According to HSE06 on r²SCAN geometries, an O atom (bonded to 2 Ga and 1 Zn; 2.94 Å from the defect) at an O vacancy (charge +2; the missing O was bonded to 2 Ga and 1 Zn; nearest metals Zn at 1.9 Å, Ga at 2.1 Å, Ga at 2.7 Å, In at 3.6 Å and Ga at 3.8 Å) in glassy InGaZnO₄ (remark: such values missed their lab check; a learned potential made the glass; includes a lasting rearrangement of the glass) has a nuclear quadrupole coupling constant C_Q of ¹⁷O of 5.09 MHz.